Formula & Symmetry & Case & Functional & Remark & Formation energy [eV] \\
\hline
GeRhTe$_{3}$ & - & neutral Ge on the Te site (Ge$_{Te}$) in a sheet, 30 atoms per supercell, pure elements as reference & r²SCAN & - & 0.91 \\
TaPd6Bi & P4/mmm & neutral Pd-on-Bi antisite, 32-atom cell, from the pure elements & LDA & doubtful: it includes the strain energy of another functional's geometry & 0.26 \\